Simulation summary

lanthanum silver telluride (LaAg8Te6) in R-3, Au replacing Ag (Au_Ag) (7-fold site), on 1 of 16 sublattice sites / vdW-DF-C09 (remark: doubtful: it includes the strain energy of another functional's geometry) / substitution energy: 0.13 eV
NaCl-type CdSe, Gd replacing Cd (Gd_Cd), on 1 of 16 sublattice sites / DFT-r2SCAN (remark: doubtful: it includes the strain energy of another functional's geometry) / substitution energy: -3.73 eV
Ca2Ir2GaAl intermetallic in C2/c, Au replacing Ir (Au_Ir), on 1 of 8 sublattice sites / PET-OMat-S (machine-learned potential) / substitution energy: -0.19 eV
yttrium aluminum germanide (Y3Al4Ge2) in P31m, Sb replacing Ge (Sb_Ge), on 1 of 6 sublattice sites / DFT-PBEsol / substitution energy: 0.33 eV
Pd12CuIn3 intermetallic in P4/mmm, Cd replacing In (Cd_In) (site 1 of 2), on 1 of 6 sublattice sites / DFT-r2SCAN / substitution energy: 0.80 eV
Sc4PdNi3 intermetallic in R-3m, Au replacing Pd (Au_Pd), on 1 of 4 sublattice sites / r²SCAN+SOC (remark: doubtful: it includes the strain energy of another functional's geometry) / substitution energy: 0.10 eV
PdCo3SiGe3 in Cm, Pt replacing Pd (Pt_Pd), on 1 of 4 sublattice sites / r²SCAN+rVV10 / substitution energy: -0.14 eV
zinc-blende GaN in F-43m, Ag substituting for Ga, 1 in 16 / DFT-HSE06 (remark: doubtful: it includes the strain energy of another functional's geometry) / substitution energy: 6.69 eV
titanium vanadium oxide (TiVO4) in I4_1md, As replacing O (As_O) (next to 1 Ti and 2 V), on 1 of 24 sublattice sites / DFT-HSE06 (remark: doubtful: it includes the strain energy of another functional's geometry) / substitution energy: 4.13 eV
Pd, substitutional Si atom (Si_Pd), on 1 of 27 sublattice sites / DFT-PBEsol / substitution energy: -2.15 eV
TiSn2S2Se4 in P-3m1, Sc substituting for Ti, 1 in 4 / DFT (LDA) (remark: doubtful: it includes the strain energy of another functional's geometry) / substitution energy: -1.03 eV
ScCuGa2 intermetallic in Cmcm, Ag replacing Cu (Ag_Cu), on 1 of 8 sublattice sites / DFT-PBEsol / substitution energy: 0.40 eV